Calculations on a neutral C vacancy in Zr2C [P-3m1] (27-atom cell, C-rich) with SevenNet-0 (machine-learned potential) yield a formation energy of 2.08 eV. Calculations on the Fe<sub>6</sub>Ni<sub>2</sub>PdPt(110) surface [P4mm] (film thickness 5.6 Å) with HSEsol (remark: doubtful: it includes the strain energy of another functional's geometry) yield a surface energy per unit area of 2.23 J m-2. With r²SCAN, we obtain for the BiHfSbZr(11-20) surface [P-3m1] (film thickness 8.2 Å) a work function Φ of 4.40 eV. Calculations on a neutral S self-interstitial (S<sub>i</sub>) in Ga<sub>3</sub>InS<sub>4</sub> [R3m] (32-atom supercell, elemental reference states) with LDA (remark: doubtful: it includes the strain energy of another functional's geometry) yield a formation energy of 1.44 eV.